chalcopyrite MgGeAs<sub>2</sub>; DD-RSH-CAM; calculated widest gap near the Fermi level: 1.573 eV; calculated gap between filled and empty levels: 1.573 eV
Sn<sub>4</sub>BiTe<sub>5</sub> (110) surface in I4/m, 7.0 Å film; LDA; density of states within about 0.2 eV of the Fermi level: 0.402 states/eV per atom
MgLuAlO<sub>4</sub> in R3m; HLE17; calculated widest gap near the Fermi level: 5.205 eV; calculated gap between filled and empty levels: 5.205 eV
CaLa<sub>2</sub>CrO<sub>6</sub> in R-3, Cl replacing O, 1 in 18; rMS-RPBEl; spin polarisation near the Fermi level: 100 %; net spin moment of the cell: 7.001 μB; largest spin moment on one atom: 2.442 μB
NbSe2 in P-6m2, Ir substituting for Nb (site 1 of 3), 1 in 12; HSE06+D3(BJ); density of states within about 0.4 eV of the Fermi level: 0.476 states/eV per atom
Hf2ReS3Se2Te in Cm; rev-vdW-DF2; volume: 22.5 Å³/atom
Ba<sub>2</sub>ScTaO<sub>6</sub> in P4/mmm, neutral Ba monovacancy, 30-atom cell, from the pure elements; SevenNet-l3i5 (machine-learned potential); defect formation energy: 7.62 eV
Y<sub>8</sub>Ge<sub>5</sub>Te in I-4, neutral C interstitial, 28-atom cell, from the pure elements; r2SCAN; defect formation energy: 0.73 eV
Ti<sub>2</sub>IrSi<sub>2</sub> in P4/mbm, Co replacing Ir, 1 in 8; r2SCAN; density of states within about 0.4 eV of the Fermi level: 0.464 states/eV per atom
Ni<sub>2</sub>Cu<sub>13</sub> in P-1; SOGGA; density of states within about 0.4 eV of the Fermi level: 0.433 states/eV per atom
PtAu<sub>3</sub> (11-20) surface in P-6m2, 4.2 Å film; EAM (force field); surface energy: 0.74 J/m2
1T-TiS<sub>2</sub>, vanadium replacing Ti, 1 in 9; HSE06+D3(BJ); calculated widest gap near the Fermi level: 0.454 eV; calculated gap between filled and empty levels: 0.000 eV; net spin moment of the cell: 1.008 μB; largest spin moment on one atom: 1.428 μB; vs lab value: undoped TiS2 (C6 (CdI2 type), P-3m1): optical gap 0.7 eV (298 K, near-stoichiometric, slightly Ti-rich)
Tl2HSBr in P21/m, (100) surface, 18.0 Å film; LDA (remark: doubtful: it includes the strain energy of another functional's geometry); surface energy: 0.30 J/m2
Bi<sub>5</sub>S<sub>8</sub> in F-43m; LDA; density of states within about 0.4 eV of the Fermi level: 0.344 states/eV per atom
Sc2MoO6 in P42/mnm; WC (remark: doubtful: it includes the strain energy of another functional's geometry); energy of formation: -2.96 eV/atom
NdSeF (100) surface in P4/nmm, 4.0 Å film; PBEsol; surface energy: 0.49 J/m2
Mg<sub>4</sub>SiGeO<sub>8</sub> in Pmc2<sub>1</sub>; HSE06; calculated band gap: 5.98 eV
MnNiSn (10-10) surface in P6<sub>3</sub>/mmc, 11.2 Å film; HSE06; calculated band gap: 0.00 eV
Ti<sub>2</sub>NbIn (110) surface in Fm-3m, 4.6 Å film; r²SCAN+rVV10; surface energy: 2.01 J/m2
Cu<sub>4</sub>In<sub>3</sub>Sn in Pmm2; PBEsol; density of states within about 0.4 eV of the Fermi level: 0.312 states/eV per atom
Ca<sub>2</sub>MnBr<sub>6</sub>, neutral Mn on the Ca site in a sheet, 27-atom cell; HSE06; calculated widest gap near the Fermi level: 4.752 eV; calculated gap between filled and empty levels: 4.752 eV; net spin moment of the cell: 20 μB; largest spin moment on one atom: 4.691 μB
RbMnSe<sub>2</sub> in I-4m2; N12; calculated band gap: 0.00 eV
Ba<sub>11</sub>CaSi<sub>24</sub> in R-3m; HSE06; density of states within about 0.4 eV of the Fermi level: 0.472 states/eV per atom
Co4Al13 in Pnnm, Hg substituting for Al (site 8 of 15), 1 in 78; SOGGA11; density of states within about 0.4 eV of the Fermi level: 0.308 states/eV per atom